DFT results

With r²SCAN molecular dynamics, we obtain for a lattice Si atom given an initial recoil energy in Si2N2O (disilicon dinitride oxide) (sinoite structure, c < b < a, PKA bonded to 3 N and 1 O, 200-atom cell, 0 K, recoil along [-1 0.3 -0.33], 23° from the nearest bond direction, impact parameter 0.6 Å to the O atom 1.5 Å ahead, single trajectory at E_PKA = 32.6 eV) a time of the highest potential energy of 75.9 fs, a distance of the struck atom from its site (at the highest potential energy) of 2.71 Å, a closest N-N approach in the cell of 2.09 Å, a closest N-O approach in the cell of 1.34 Å, a closest N-Si approach in the cell of 1.53 Å and a closest O-O approach in the cell of 2.41 Å. With r²SCAN molecular dynamics, we obtain for a lattice Al atom given an initial recoil energy in AlAs (aluminum arsenide) (space group F-43m, #216) (9.95 eV PKA bonded to 4 As, 144-atom supercell, 0 K, recoil along [0.34 0.92 -1], 49° from the direction to a bonded neighbor, impact parameter 1.0 Å relative to the Al atom 3.9 Å ahead, single trajectory) a time of the highest potential energy of 139.2 fs, a distance of the struck atom from its site (at the highest potential energy) of 4.82 Å, a closest Al-Al approach in the cell of 2.46 Å, a closest Al-As approach in the cell of 2.02 Å and a closest As-As approach in the cell of 3.21 Å.